Simulation summary

Au2GaAl2 (space group Cmc21)
functional: SevenNet-l3i5 (machine-learned potential)
remark: doubtful: it relaxed to a cell whose proportions differ from the given one's by over 8%
average volume per atom: 18.1 Å^3/atom

LaSc3As4Se4 (space group No. 6), biaxially strained by +0.75% in the (010) plane
functional: N12
average volume per atom: 20.4 Å^3/atom

MnAuPd (space group No. 107)
functional: PET-OMat-S (machine-learned potential)
remark: not the ground state
average volume per atom: 16.0 Å^3/atom

HfNb5MoN7 (space group No. 107)
functional: r2SCAN
average volume per atom: 10.8 Å^3/atom